Computed values

According to hybrid DFT (HSE06), GaGeP (space group P3m1, trigonal) has a mean electron effective mass of 0.17 m_e.

At the DFT (PBEsol) level, CaHP (space group Pnma, orthorhombic) shows a mean electron effective mass of 0.47 m_e.

According to rVV10, ZnSeO4 (space group I4_1/a, tetragonal) has a mean electron effective mass of 0.32 m_e.

At the DFT (PBEsol) level, Li3Zr3Pd2PtGa3 (space group Imm2, orthorhombic) (remark: doubtful) shows a mean electron effective mass of 1.43 m_e.

At the DFT (PBEsol) level, Sr2Y3ScO8 (space group Pmn2_1, orthorhombic) shows a mean electron effective mass of 0.80 m_e.

According to hybrid DFT (HSE06), ordered KI0.5Br1.5 (space group C2/m, monoclinic) has a mean electron effective mass of 0.78 m_e.

At the r2SCAN+D3(BJ)-ATM level, Na2KPO4 (space group I-42m, tetragonal) shows a mean electron effective mass of 0.50 m_e.

At the AM05 level, Sr2LuPO6 (space group Fm-3m, cubic) shows a mean electron effective mass of 0.57 m_e.

At the TM level, Cs2PbSeSO8 (space group R3m, rhombohedral) shows a mean electron effective mass of 0.80 m_e.

According to HLE17, K2ScSbS4 (space group P2/m) (remark: doubtful) has a mean electron effective mass of 1.43 m_e.

According to DFT (PBEsol), Cs2H2FBr3 (space group Fmm2, orthorhombic) has a mean electron effective mass of 0.39 m_e.

According to DFT-LDA, YTaN2O (space group Fmm2, orthorhombic) has a mean electron effective mass of 0.41 m_e.